Computed values

crystal, system, theory, remark, result
CH3F on Hf/N-terminated HfN(100), -, rev-vdW-DF2, this method missed its lab check, "ΔE_ads (negative for stable adsorption) -0.48 eV; E_form (ref. CH4(g), HF(g), H2(g)) 0.64 eV"
BF3 on unpassivated AlN(10-10), "molecular adsorption, coverage 1.08 nm⁻²", rev-vdW-DF2//r²SCAN+rVV10, "not checked against measurements; at best metastable, as a reacted form is lower in r2SCAN+rVV10; a bond of the surface opens", binding energy to the surface (negative if bound) -0.29 eV
"CH3CHO adsorbed on the Al/Cu-terminated (001) surface of η2-CuAl, indexed with b < c < a", -, RPBE//rev-vdW-DF2, the same calculation in rev-vdW-DF2 missed its lab check, "ΔE_ads (negative for stable adsorption) -1.22 eV; E_form (ref. CH4(g), H2O(g), H2(g)) 1.49 eV"
GaMe3 adsorbed on bare 4H-SiC(11-20), "coverage 0.93 per nm², intact", ωB97M-V//r²SCAN+rVV10, "the same calculation in r2SCAN+rVV10 missed its lab check; partly dissociated, with a bond stretched by over 18%; at best metastable, as a reacted form is lower in r2SCAN+rVV10", binding energy to the surface (negative if bound) -2.58 eV
CF on clean monoclinic HfO2(-111), "molecular adsorption, coverage 0.76 nm⁻²", RPBE-D3//r²SCAN+rVV10, "not checked against measurements; at best metastable, as a reacted form is lower in r2SCAN+rVV10; a bond of the surface opens", binding energy to the surface (negative if bound) -2.25 eV
SiH2Cl2 adsorbed on silicon-terminated PtSi(011) (lattice axes b < a < c) with a precoverage of 17.7 Pt per nm², surface cell area 1.58 nm², RPBE//rev-vdW-DF2, the same calculation in rev-vdW-DF2 missed its lab check on clean surfaces; an adsorbed state may be short-lived; it may split as it lands, ΔE_ads (negative for stable adsorption) 0.29 eV
HI on ethylbenzene-modified Mo(110) (1.7 ethylbenzene molecules nm⁻²), "1.75 nm² cell, PhEt: ethylbenzene", r²SCAN+rVV10//rev-vdW-DF2, the same calculation in rev-vdW-DF2 missed its lab check on clean surfaces; the search may have missed a lower arrangement of the layer, ΔE_ads (negative for stable adsorption) -0.93 eV
"Si(OEt)4 adsorbed on GaN(0001), with NH2 on three in four of the top Ga atoms and NH3 on the rest", "molecular adsorption, coverage 0.95 nm⁻²", RPBE-D3//r²SCAN+rVV10, not checked against measurements; the slab has an unscreened polarization field, binding energy to the surface (negative if bound) -0.85 eV
"atomic I on the (111) facet of NiSi terminated by both Ni and Si, precovered with 7.8 Ni per square nanometre", surface cell area 1.16 nm², optB88-vdW//rev-vdW-DF2, the same calculation in rev-vdW-DF2 missed its lab check on clean surfaces, "ΔE_ads (negative for stable adsorption) -3.31 eV; change in adsorbate binding energy from the clean surface (positive = weakened, negative = strengthened) -0.51 eV"
SiH3(NiPr2) on hydroxylated wurtzite-phase ZnO(0001) carrying 5.6 μ-OH groups per nm², "molecular adsorption, coverage 0.92 nm⁻²", rev-vdW-DF2//r²SCAN+rVV10, "not checked against measurements; the slab has an unscreened polarization field; at best metastable, as a reacted form is lower in r2SCAN+rVV10; a bond of the surface opens", binding energy to the surface (negative if bound) -1.30 eV
(CH3)2NNH2 adsorbed on PF3-precovered Ru(0001) with 2.9 PF3 per nm², surface cell area 1.02 nm², RPBE//rev-vdW-DF2, the same calculation in rev-vdW-DF2 missed its lab check on clean surfaces, "ΔE_ads (negative for stable adsorption) -0.58 eV; change in adsorbate binding energy from the clean surface (positive = weakened, negative = strengthened) -0.09 eV"
CH3 adsorbate on the CoAl(110) slab with mixed Al–Co termination and a pre-existing Cl adlayer of 6.6 atoms/nm², surface cell area 0.91 nm², rev-vdW-DF2, this method missed its lab check on clean surfaces, "ΔE_ads (negative for stable adsorption) -1.57 eV; change in adsorbate binding energy from the clean surface (positive = weakened, negative = strengthened) 0.73 eV"
BCl3 adsorbed on α-quartz SiO2(0001) with 9.7 F per nm², "coverage 0.70 per nm², intact", ωB97M-V//r²SCAN+rVV10, not checked against measurements, binding energy to the surface (negative if bound) -0.29 eV
TaCl5 on hydroxylated bixbyite In2O3(111) with 3.4 bridging OH per nm², "molecular adsorption, coverage 0.56 nm⁻²", ωB97M-V//r²SCAN+rVV10, not checked against measurements; a bond of the surface opens, binding energy to the surface (negative if bound) -3.43 eV
"CH4 on zinc-blende ZnS(110) covered by one H2S per top-layer Zn, one third dissociated to SH + H", "molecular adsorption, coverage 0.82 nm⁻²", RPBE-D3//r²SCAN+rVV10, not checked against measurements, binding energy to the surface (negative if bound) -0.17 eV
SiH2I2 adsorbed on silicon-terminated IrSi(011) (lattice axes b < a < c) with a precoverage of 8.3 I per nm², surface cell area 1.57 nm², rev-vdW-DF2, this method missed its lab check on clean surfaces, ΔE_ads (negative for stable adsorption) -0.54 eV
C2H4 adsorbed on Al/Rh-terminated RhAl(110) precovered with 5.9 AlCl per nm², 1.01 nm² cell, rev-vdW-DF2, this method missed its lab check on clean surfaces, "ΔE_ads (negative for stable adsorption) -0.59 eV; change in adsorbate binding energy from the clean surface (positive = weakened, negative = strengthened) 0.51 eV"
MoI4 adsorbed on Si-terminated Mo3Si(110) precovered with 5.9 I per nm², 1.35 nm² cell, optB88-vdW//rev-vdW-DF2, the same calculation in rev-vdW-DF2 missed its lab check on clean surfaces, ΔE_ads (negative for stable adsorption) -0.69 eV
AlH(CH3)2 adsorbed on Al-terminated RuAl(100) precovered with 1.9 chd per nm², "1.61 nm² cell, chd: 1,3-cyclohexadiene", optB88-vdW//rev-vdW-DF2, the same calculation in rev-vdW-DF2 missed its lab check on clean surfaces, ΔE_ads (negative for stable adsorption) -2.07 eV
"CH2NH adsorbate on NiAl(100), Al-terminated", -, RPBE//rev-vdW-DF2, the same calculation in rev-vdW-DF2 missed its lab check, "ΔE_ads (negative for stable adsorption) -2.14 eV; E_form (ref. CH4(g), NH3(g), H2(g)) 0.32 eV"
Rh(CH2CHCH2)(CO)2 on the (111) surface of rhodium precovered with 7.9 oxygen atoms per nm², surface cell area 1.01 nm², rev-vdW-DF2, "this method missed its lab check on clean surfaces; the layer rearranges into a higher form than its reference, and a lower one may exist; the search may have missed a lower arrangement of the layer", "ΔE_ads (negative for stable adsorption) -2.05 eV; change in adsorbate binding energy from the clean surface (positive = weakened, negative = strengthened) 1.22 eV"
"pyridine adsorbed on Pt(111), with a quarter layer of O in fcc hollows (2×2)", "molecular adsorption, coverage 0.94 nm⁻²", r²SCAN+rVV10, "not checked against measurements; at best metastable, as a reacted form is lower in r2SCAN+rVV10", binding energy to the surface (negative if bound) -1.45 eV
SiH3N(CH3)2 adsorbed on Si-terminated MnP-type RhSi(011) (axes b < a < c) precovered with 3.8 CH2CHCH2 per nm², surface cell area 1.58 nm², r²SCAN+rVV10//rev-vdW-DF2, "the same calculation in rev-vdW-DF2 missed its lab check on clean surfaces; the layer rearranges into a higher form than its reference, and a lower one may exist; an adsorbed state may be short-lived; it may split as it lands; the layer has a lower arrangement that the search missed", "ΔE_ads (negative for stable adsorption) -0.85 eV; change in adsorbate binding energy from the clean surface (positive = weakened, negative = strengthened) 1.14 eV"
"Pt(MeCp)Me3 adsorbed on fluorinated bixbyite Y2O3(111), with 3.1 bridging F per nm²", "molecular adsorption, coverage 0.52 nm⁻²", RPBE-D3//r²SCAN+rVV10, not checked against measurements, binding energy to the surface (negative if bound) -1.09 eV